## gaseous SiCl2(AsH3)⁺, doublet, cation of: (arsine)dichlorosilicon
ωB97X-D3(BJ) results
center–ligand internuclear distance R(Si–Cl): 2.005 angstrom
interatomic distance d(Si-As): 2.406 angstrom
As–Si–Cl angle: 103 degrees
θ_Cl-Si-Cl: 115 degrees

## gas-phase reaction SiCl3(CH2CH2CH3) + cyclo[NHSiH2NHSiH2] → SiCl2(CH2CH2CH3)(NHSiH2NHSiH2Cl), second reactant: a molecular model of a silazane ring of two Si; surface modeled: silicon nitride
ωB97X-D3(BJ) results
Si···Cl distance for the cleaved bond in the product: 4.93 angstrom
Mayer's bond order for the ruptured silicon-chlorine bond in the reaction product: 0.00
Si-N distance in the product (new bond): 1.71 angstrom
MBO(Si–N) for the new bond in the product: 1.19
Si-Cl distance in the product (new bond): 2.07 angstrom
MBO(Si–Cl) for the new bond in the product: 1.10

## transition state for the oxidative addition reaction RhCl(CO) + SiH2Cl2 → Rh(SiH2Cl)Cl2(CO) in the gas phase, singlet pathway, elementary step 1 of 2
ωB97X-D3(BJ) results
d(Si–Cl) for the bond broken by the reaction: 2.10 angstrom
Mayer bond order of the reaction's scissile Si–Cl bond: 0.96
rhodium–silicon distance for the bond that the reaction forms: 3.40 angstrom
Rh-Si Mayer bond order (bond formed by the reaction): 0.03
rhodium–chlorine distance for the bond that the reaction forms: 2.47 angstrom
Rh-Cl Mayer bond order (bond formed by the reaction): 0.33

## the product complex of the gas-phase silylation CuCl + Si2Cl6 → Cu(SiCl3) + SiCl4, singlet
ωB97X-D3(BJ) results
silicon–chlorine distance for the bond that the reaction forms: 2.00 angstrom
Si-Cl Mayer bond order (bond formed by the reaction): 1.32